Computed values

| Formula | System | Functional | Shortest distance from the molecule's N to the surface's Ru [Å] | Shortest distance from the molecule's C to the surface's Ru [Å] | Elongation of the molecule's most stretched C-N bond on adsorption [%] | Net Bader charge of the adsorbed molecule [e] |
|---|---|---|---|---|---|---|
| bare Ru(0001) | pentanenitrile adsorbed, 1.01 nm² cell | r2SCAN+rVV10 | 2.03 | 2.16 | 16 | -0.85 |